Calculated properties

Calculations on gaseous Mo(MeCp)⁻ (septet, anion of: (methylcyclopentadienyl)molybdenum) with ωB97X-D3(BJ) yield a Hirshfeld charge on Mo of -0.41 e, a MeCp Hirshfeld charge of -0.59 e, a spin population (Hirshfeld) of the molybdenum atom of 5.54 and a methylcyclopentadienyl Hirshfeld spin population of 0.46.